Computed values

PET-OMAD-S (machine-learned potential) gives TaZr2C2N (space group P3m1) (remark: without LO-TO splitting) an ω_max(Γ) of 623 cm^-1.
PET-OMAD-S (machine-learned potential) predicts that Sr3CaF8 (space group Pm-3m) has a polycrystalline transverse sound velocity of 2.992 km s⁻¹ and an elastic-constant Debye temperature TD of 400.6 K.